Calculated properties

According to TASK, interstitial hydrogen close to the interface of o-Hf0.5Zr0.5O2(100) with amorphous SiO2 (d = 2.7 Å from interface 2 into a-SiO2, bonding: 1 O (q = +1), 1 Si + 1 Zr (q = -1)) (remark: one site in one model; its depth differs with its charge; the same calculation in HSE06 missed its lab check) has a Fermi energy, from the orthorhombic Hf0.5Zr0.5O2 VBM, at which charge states +1 and -1 are equally stable of 4.09 eV.